Computed values

According to hybrid DFT (HSE06), Ca₂LaAu₂(101) (P4/mbm) (7.6 Å thick layer) (remark: doubtful: it includes the strain energy of another functional's geometry) has a surface energy per unit area of 0.82 J m-2. According to SCAN+rVV10, Y₂ScAu(100) (Imm2) (7.1 Å thick layer) (remark: doubtful: it includes the strain energy of another functional's geometry) has a surface energy per unit area of 1.39 J m-2.